KTaF6 (space group Fm-3m) by the Bethe-Salpeter equation (on r2SCAN's bands) -> BSE binding energy of the lowest singlet exciton 4.855 eV, energy offset ΔE of the lowest optically bright exciton from the lowest singlet state 665 meV, total oscillator strength per unit volume of the lowest-energy bright exciton 0.21 per nm³, first bright exciton's oscillator strength in its most strongly absorbed polarisation 0.2 per nm³, singlet–triplet energy gap ΔEST 431.8 meV
Os₂Ru₃Th₂B₄ (space group Fmmm, no. 69) by r2SCAN -> theoretical bandgap energy 0.00 eV
pyrophanite (manganese metatitanate) (space group R3̄, no. 148) by r2SCAN+U -> magnetic moment per atom 0.00 μB/atom
RhO(OH) (rhodium(III) oxide hydroxide) (space group P2₁2₁2₁, no. 19) by r2SCAN -> magnetic moment per atom 0.00 μB/atom
BeCaGe (space group P6₃/mmc, no. 194) by r2SCAN -> crystal density 3.47 g/cm^3, energy relative to competing phases 17 meV per atom, cohesive energy 3.74 eV atom⁻¹, DOS at EF 0.28 per eV per atom
CsBaLuCl6 (space group P312) by PBE -> crystal density 2.97 g/cm^3, energy relative to competing phases 21 meV per atom, cohesive energy 4.07 eV atom⁻¹
Al₃Ga₂ZnBa₃ (space group P6̄2m, no. 189) by r2SCAN -> formation enthalpy -0.35 eV atom⁻¹
PSF₃ (trifluorophosphine sulfide) (space group R3m, no. 160) by r2SCAN+D4 -> magnetic moment per atom 0.00 μB/atom
BeW₃B (space group P4/nmm, no. 129) by PBE -> volume 12.2 A^3/atom
CuCsS₂ (space group Cmcm, no. 63), NSP calculation by r2SCAN -> volume 33.0 A^3/atom
wurtzite-stannite copper zinc silicon selenide by r2SCAN+rVV10 -> magnetic moment per atom 0.00 μB/atom
LuLiTe₂ (space group P3̄m1, no. 164) by HSE06 -> theoretical smallest direct band-gap energy Eg,dir 1.81 eV
HgB₂O₃F (space group R3̄, no. 148) by r2SCAN+rVV10 -> crystal density 5.48 g/cm^3, cohesive energy 5.45 eV atom⁻¹
MoAlBeO₄ (space group Pnma, no. 62) by r2SCAN+U -> volume 9.5 A^3/atom
Y2Co7 (space group R-3m) by r2SCAN -> volume 14.4 A^3/atom
FeCrGe₂ (space group P2₁, no. 4), double counting: fixed, kelvin: 600 by PBEsol+DMFT at 600 K with a fixed double counting -> smaller of the magnetic-ion shares of the valence and conduction band edge states in DMFT, taken as 0 when no gap exists or a wide band sets it 0.0 %